[ωB97M-V//r2SCAN+rVV10] amorphous Al2O3 film surface with an areal OH density of 7.2/nm², tricarbonyl(cycloheptatriene)molybdenum adsorbed on a full inhibitor layer of bis(dimethylamino)dimethylsilane (bound by SiMe2(NMe2)2 + H* → SiC4H12N* + C2H7N; 1.8 per nm²), less one molecule per cell,, 1.11 nm² supercell (remark: not checked against measurements; includes a rearrangement of the surface; one patch of a glass that a learned potential made; the slab has a lower form): non-dissociative adsorption energy (negative if bound) = -1.10 eV